Calculations on Ta2MnPd9 (I4/mmm) (-1.2% uniaxial strain along [100]) with r²SCAN (remark: not the ground state) yield a net spin moment of 0.42 μ_B/atom. With HSE06+D3, we obtain for CSe2 (P42/mnm) (at 0.5 GPa, started as P41212) a calculated bandgap of 2.81 eV. Calculations on Cu5 Sb1 Sc1 (#123) with HSE yield a volume per atom of 16.2 Å3/atom. Calculations on Ag1 Hg3 (#25) with LDA (VWN) yield a calculated bandgap of 0.00 eV. With HSE06+D3, we obtain for α-As2Te3 (-1.6% biaxial strain in the (100) plane) a distance from tellurium to the furthest atom in its first coordination sphere of 3.252 angstrom and a strain perpendicular to the (100) plane of 1.028 %. With GGA-PBEsol, we obtain for Li2AgTaSeS3 (Cc) a formation energy of -0.76 eV atom⁻¹. With HSE, we obtain for K2NiF4-type Sr2SnO4 (#139) a me* of 0.35 mₑ. With DD-RSH-CAM, we obtain for Cs2 Hg1 Rb2 Sb2 (#166) a calculated bandgap of 1.73 eV. Calculations on alpha-V2O5 (#59) with TASK yield a me* of 2.82 mₑ. Calculations on Al2 Co1 Fe4 (#166) with GGA-PBEsol yield a spin polarization around the Fermi energy of 12.44 %, a largest local spin magnetic moment μ_spin of 2.051 Bohr magnetons, a MAE (positive for easy axis) of 0.089 meV atom⁻¹, a magnetocrystalline anisotropy constant K (K > 0 for an easy axis) of 1.272 MJ/m³ and an orbital magnetic moment of the most magnetic element of 0.042 Bohr magnetons. Calculations on Hf1 Nb1 S4 (#10) with rVV10 yield a formation energy of -1.38 eV atom⁻¹. Calculations on As1 Ba1 Bi1 O6 (#149) with GGA-PBEsol yield a me* of 0.47 mₑ. Calculations on CsBaP (F-43m) with r²SCAN (remark: doubtful) yield a me* of 0.28 mₑ. Experiment gives Cu2ZnSiSe4 (wurtz-stannite, Pmn21) at ambient pressure a band gap of 2.2 eV (300 K, indirect). Calculations on Cu2ZnSiSe4 (Pmn21) (at 0.5 GPa) with HSE yield a calculated bandgap of 1.74 eV. Calculations on Au1 Pd4 (#139) with PET-MAD-S 1.6 (machine-learned potential) yield a G_Hill of 39.71 GPa, an aggregate Young's modulus Y (VRH) of 110.1 GPa, an elastic stiffness c11 of 216.2 GPa, an elastic stiffness c12 of 114.0 GPa, an elastic stiffness c13 of 149.2 GPa and an elastic stiffness c33 of 190.6 GPa. Calculations on HfS2 (Pca21) with HSE yield a volume per atom of 19.5 Å3/atom.